{"formula": "rhombohedral Ca2 Pd15 Sr2", "sg": "R-3m, rhombohedral", "xc": "DFT-r2SCAN", "electronic density of states at the Fermi level N(EF) [per eV per atom]": 0.90}
{"formula": "tetragonal Ag3 La4 Sb8", "sg": "I-42m, tetragonal", "xc": "r2SCAN+rVV10", "electronic density of states at the Fermi level N(EF) [per eV per atom]": 0.38}
{"formula": "HfCu4Zn8", "sg": "I4/mmm", "xc": "DFT-r2SCAN", "electronic density of states at the Fermi level N(EF) [per eV per atom]": 0.33}
{"formula": "Cu10Zn", "sg": "C2/m", "xc": "DFT-r2SCAN", "electronic density of states at the Fermi level N(EF) [per eV per atom]": 0.28}
{"formula": "Mo2Ni3Ir4", "sg": "C2/m", "xc": "DFT-r2SCAN", "electronic density of states at the Fermi level N(EF) [per eV per atom]": 0.97}
{"formula": "SrCaSb2As2", "sg": "Pm", "xc": "r2SCAN+rVV10", "electronic density of states at the Fermi level N(EF) [per eV per atom]": 0.27}
{"formula": "Sc2InIrO8", "sg": "Cmmm", "xc": "DFT-r2SCAN", "electronic density of states at the Fermi level N(EF) [per eV per atom]": 0.16}
{"formula": "AlCr2Te4", "sg": "Fd-3m", "xc": "r2SCAN+rVV10", "electronic density of states at the Fermi level N(EF) [per eV per atom]": 0.34}